Calculated properties

According to harmonic transition-state theory on RPBE//rev-vdW-DF2, the dissociation of adsorbed H2O into adsorbed OH and H on Mo(110) with 2.3 preadsorbed Cp ligands per nm² (1.75 nm² cell) (remark: any barrier to entering the layer is left out) has a log10(sr) at 300 °C, with sr the reactive sticking coefficient without blocking by the layer of -5.3.
At the harmonic transition-state theory on rev-vdW-DF2 level, the surface reaction N2H4(ads) → 2 NH2(ads) on Ru(0001) with NH preadsorbed at a coverage of 9.8 nm⁻² (1.02 nm² cell) (remark: this method missed its lab check on clean surfaces' barriers; the barrier may be too high, as the path starts above the reactants' lowest state; the layer rearranges into a higher form than its reference, and a lower one may exist; any barrier to entering the layer is left out) shows a log10(sr) at 300 °C, with sr the reactive sticking coefficient without blocking by the layer of -2.4.